PET-MAD-S 1.6 (machine-learned potential) gives MnP2V (#31) (-2% uniaxial strain along [100]) a volume of 12.0 Å³/atom.
DFT (PBEsol) gives ordered Na0.5Li2.5P (#156) (-2% biaxial strain in the (0001) plane) a volume of 15.4 Å³/atom.
DFT (PBEsol) predicts that SnGe3 (P63mc) (-0.5% biaxial strain in the (0001) plane) has a volume of 25.5 Å³/atom.
PET-OMat-S (machine-learned potential) predicts that AlCoCu (#47) has a shear modulus (Hill average) of 57.24 GPa, a Young's modulus (Hill average) of 148.5 GPa, a Poisson's ratio (Hill average) of 0.297, a longitudinal speed of sound in a polycrystal of 5.841 km/s, a transverse speed of sound in a polycrystal of 3.137 km/s and an elastic Debye temperature of 430.4 K.
DFT (PBE) gives ordered Hf0.5Zr0.5O2 (#115) (+3.6% biaxial strain in the (001) plane, other dimensions held) a lowest optical phonon at the zone centre (negative if imaginary) of -83.18 cm⁻¹.
vdW-DF-C09 predicts that AlCuGeSe4 (#82) (+2% biaxial strain in the (100) plane, other dimensions held) has a hole mass (harmonic mean over directions) of 0.294 m_e.
PBE+D3 gives ordered Sn0.25Ge0.75O2 (#65) a hole mass (harmonic mean over directions) of 1.357 m_e.
PBE+D3(BJ) gives InGa2Al2As5 (I-4m2) a hole mass (harmonic mean over directions) of 0.124 m_e.
DFT (PBEsol) predicts that greenockite (CdS) (+2% uniaxial strain along [11-20]) has a mean transverse strain of -0.747 %.
DFT (PBEsol) predicts that SrHfBi2Sb4 (P4/mmm) (at 2 GPa) has a change in volume of -3.009 %.
vdW-DF gives Ga4Te2SeS (Cm) (remark: doubtful) an electron effective mass of 0.17 m_e.
In experiments on SnPSe3 (phase not stated), the density is 4.99 g/cm³ (monoclinic). rev-vdW-DF2 gives SnPSe3 (C2/m) a lattice constant a of 6.887 Å, a lattice constant b of 12.16 Å, a lattice constant c of 7.127 Å, a density of 4.530 g/cm³, a mean distance to the nearest neighbour of 2.382 Å and a β of the conventional cell of 108.3 °.
PBE0@PBE predicts that Be2CCaS (#156) (+3.6% biaxial strain in the (0001) plane, other dimensions held) has a calculated smallest direct gap of 4.145 eV.
PBEsol+D3 gives H4Mg3O5 (#164) (+2.4% uniaxial strain along [1-100], other dimensions held) a hole mass (harmonic mean over directions) of 1.186 m_e.
PBE0@PBE gives Au3NbSSe3 (#160) a calculated smallest direct gap of 2.345 eV.
PET-MAD-S 1.6 (machine-learned potential) gives ordered Ge0.5Si2.5N4 (#6) (-0.75% uniaxial strain along [001]) a volume of 10.7 Å³/atom.
DFT (PBEsol) gives Mg6S2Se3Te (P3m1) an elastic Debye temperature of 248.5 K.
DFT (PBEsol) gives CN3Ti4 (#221) (+1% uniaxial strain along [110], other dimensions held) a density of states within about 0.2 eV of the Fermi level of 0.366 states/eV per atom, an energy relative to the unstrained cell of 1.528 meV/atom and a uniaxial stress, positive in tension of 5.358 GPa.
DFT (PBEsol) gives As5Ga7P2 (#160) an electron effective mass of 0.05 m_e.
mBJ gives BInN2 (#25) a calculated smallest direct gap of 1.620 eV.
PET-OMat-S (machine-learned potential) predicts that MoN2Ti (#164) has a transverse speed of sound in a polycrystal of 5.026 km/s and an elastic Debye temperature of 772.8 K.
DFT (PBE) predicts that GeZrO3 (Amm2) has a formation energy of -2.35 eV/atom.
DFT (PBEsol) gives Al2InN6Sc3 (#12) a mean distance from the In site to its 6 nearest neighbours of 2.283 Å.
DFT (PBEsol) predicts that AlAsGaN (#25) (-1% uniaxial strain along [001]) has a lattice constant a of 3.516 Å, a lattice constant b of 3.635 Å, a lattice constant c of 4.999 Å, a density of 4.825 g/cm³, a mean distance to the nearest neighbour of 2.091 Å and a shortest distance from As to its first shell of neighbours of 2.361 Å.